Simulation summary

HSE gives Be on Si's site in 3C-SiC [F-43m] (3C polytype, charge 0, spin 1, about C2v symmetry, nucleus: C with 1 Be at 1.79 Å and 3 Si at 1.86 to 1.87 Å, 3.16 Å from the atom with the most spin, mean of 2 alike) a carbon-13 contact hyperfine coupling of 11.1 MHz, a ¹³C anisotropic hyperfine parameter b (A∥ = a + 2b) of 5.18 MHz, a spin-up minus spin-down electron count in the atom's Voronoi cell of 0.125 electrons, a l = 0 projected spin population in the atom's PAW sphere of 0.005 electrons and a p-orbital spin population in the atom's PAW sphere of 0.074 electrons.